DFT results

HSE12s+SOC predicts that an YTaN2(010) slab (space group Pnma) (6.4 Å slab) has a theoretical band-gap energy of 0.00 eV.
rev-vdW-DF2 predicts that a neutral W-site vacancy (next to 3 S and 3 Se) in TaW3S3Se5 (space group P3m1) (36-atom simulation cell) has a DOS near EF (about ±0.4 eV) of 0.409 states/eV per atom.